Simulation summary

Zr4MoGe3 in I4/mcm by DFT (r2SCAN) -> DOS within ~0.4 eV of E_F 0.557 states/eV per atom, Voigt–Reuss–Hill shear modulus 76.15 GPa, polycrystalline Young's modulus (Hill) 195.0 GPa, C11 280.1 GPa, C12 108.7 GPa, C13 70.96 GPa
MoCu in P4/mmm, V substituting for Mo, 1 in 16 by DFT-LDA -> DOS within ~0.4 eV of E_F 0.689 states/eV per atom
Nb14VSn in P4/mmm by hybrid DFT (HSE06) -> DOS within ~0.4 eV of E_F 0.910 states/eV per atom
Ti3S in Cmcm, substitutional Cl on the S site (Cl_S), site fraction 1/6 by DFT (PBEsol) -> DOS within ~0.4 eV of E_F 0.820 states/eV per atom
La8Sb2Se5S in Cm, far pair by HSE12s -> DOS within ~0.4 eV of E_F 0.459 states/eV per atom
TiCuAg3Al in Amm2 by LAK -> DOS within ~0.4 eV of E_F 0.385 states/eV per atom
Sc4P3Se in Pm-3m by hybrid DFT (HSE06) -> DOS within ~0.4 eV of E_F 0.177 states/eV per atom, Voigt–Reuss–Hill shear modulus 72.16 GPa, polycrystalline Young's modulus (Hill) 175.7 GPa, C11 231.6 GPa, C12 39.48 GPa, C44 59.52 GPa
Ru20CuRh11Pt8 in P3m1 by hybrid DFT (HSE06) -> DOS within ~0.4 eV of E_F 0.892 states/eV per atom